| formula | case | method | result |
|---|---|---|---|
| rock salt-type AlN:In,Gd (12.5% In, 12.5% Gd, relative to all cations) | cell and ions relaxed to zero stress, single Al₃₆In₆Gd₆N₄₈ SQS cell | r2SCAN+rVV10 | effective CN of N 5.1; d_mean(N), bond length 2.081 Å |
| zinc blende GaN with Zn on 12.5% of the cation sites and W on 4.17% of the cation sites | stress-free, one quasi-random Ga40Zn6W2N48 cell | r2SCAN+rVV10 | effective CN of N 3.9; d_mean(N), bond length 1.948 Å |
| co-substituted layered hexagonal Al₀.₆₇Sc₀.₃₃N (no buckling allowed) with Ti at a cation fraction of 8.33% and C at an anion fraction of 8.33% | cell and ions relaxed to zero stress, single Al₂₈Sc₁₆Ti₄C₄N₄₄ SQS cell | r2SCAN+rVV10 | effective CN of N 4.5; d_mean(N), bond length 2.023 Å; effective CN of C 4.7; d_mean(C), bond length 2.062 Å |